Computed values

Calculations on brittle cleavage along a (0001) sheet of Sn solutes occupying Ru lattice sites in ruthenium in P6_3/mmc, no. 194 (tin sheet concentration 3.95/nm², equivalent to 1 in every 4 primitive planar cells, neutral supercell, split at an interlayer distance of 2.13 Å) with PBEsol on rescaled r2SCAN geometries (remark: the same calculation in r2SCAN missed its lab check; may be of another magnetic state) yield a relaxed ΔW_sep per Sn atom (bulk-to-surface E_seg, negative if embrittling) of -2.33 eV and a relative change in relaxed cleavage energy compared with the pristine crystal of -24.3 %.